Simulation summary

Q: What does HSE06@PBE give for trigonal ordered W0.5Mo0.5STe (space group P3m1)?
A: The calculated electronic band gap is 0.7 eV.

Q: What does GGA-PBE give for rhombohedral ordered Ga0.6Al0.4As0.6Sb0.4 (space group R3m) (remark: doubtful: it includes the strain energy of another functional's geometry)?
A: The E_form is -0.3 eV per atom.

Q: What does GGA-PBE give for a 2D form of ordered InSe0.5S0.5 (remark: without LO-TO splitting)?
A: The highest-frequency Γ mode without LO–TO splitting is 273 cm-1.

Task: estimate the MS2 result for hexagonal AlN (space group P63/mmc).
Answer: orientationally averaged effective hole mass (harmonic average) 1.984 m_e

Task: estimate the SevenNet-0 (machine-learned potential) result for tetragonal WTiC2 (space group P4/mmm).
Answer: E_form -0.6 eV per atom

Task: estimate the r²SCAN result for rhombohedral PbSb2O6 (space group R-3m) (P = 1.5 GPa).
Answer: CBM effective mass 2.74 m_e

Q: What does GGA-PBE give for orthorhombic SnHfS4 (space group Cmmm) (P = 1 GPa)?
A: The cell volume per atom is 23 Å^3/atom.

Q: What does GGA-PBE give for tetragonal SnZrPb2O6 (space group P4/mmm)?
A: The cell volume per atom is 15 Å^3/atom.

Task: estimate the GGA-PBEsol result for orthorhombic WNbCN (space group Pmma) (-4.5% biaxial (001) strain at constant perpendicular cell length).
Answer: DOS near EF (about ±0.2 eV) 0.211 states/eV per atom, energy difference ΔE with respect to the unstrained lattice 127.2 meV per atom and average in-plane normal stress (+ tensile, − compressive) -48.33 GPa

Q: What does HSE06@PBE give for a sheet of MoSeTe (+2.4% uniaxial strain in its plane, at right angles to a shortest lattice vector, other dimensions held)?
A: The EA is 3.7 eV.

Task: estimate the PBE+D4 result for rhombohedral ordered In0.5Ga0.5As (space group R-3m) ((0001) biaxial strain, ε = -0.8%).
Answer: DOS near EF (about ±0.2 eV) 0.546 states/eV per atom, ⟨vF⟩ 7.745 10⁵ m/s, energy difference ΔE with respect to the unstrained lattice 0.591 meV per atom and average in-plane normal stress (+ tensile, − compressive) -0.576 GPa

Q: What does r²SCAN give for rhombohedral MnHgSSe (space group R3m) (remark: doubtful: it includes the strain energy of another functional's geometry)?
A: The E_form is -0.5 eV per atom.